Simulation summary

## a single W adatom on Mo(110) with Ta in a quarter of its top layer
r²SCAN+rVV10 results
remark: the added element's arrangement is assumed
closest Mo separation at the energetically most favourable adsorption site: 2.42 Å
height h at the preferred adsorption site, above the top atom of the clean surface: 1.74 Å
Bader charge q in the most favorable site: -0.27 e
Hirshfeld spin moment (absolute value) of the adsorbed atom at its global-minimum adsorption site: 0.00 Bohr magnetons